DFT results

DFT-PBEsol run on cubic AgLaYZn(110) surface (F-43m, No. 216), 15.5 Å film finished: surface energy = 0.96 J/m2
DFT-PBEsol run on Pd2Ni3GeSi3 (Amm2) finished: energy of formation = -0.45 eV/atom
r²SCAN+rVV10 run on tetragonal ordered Sr0.5Ca2.5Zn2(110) surface (P4/mmm, No. 123), 10.4 Å film finished: work function = 3.01 eV
r²SCAN+rVV10 run on monoclinic As2Se3 (C2/m, No. 12), Te on the As site (3-fold site), 12.5% Te finished: lattice constant a = 13.66 Å, lattice constant b = 3.865 Å, lattice constant c = 9.506 Å, mean distance from the doped site to its 3 nearest neighbours = 2.638 Å, change in volume per atom = 3.509 %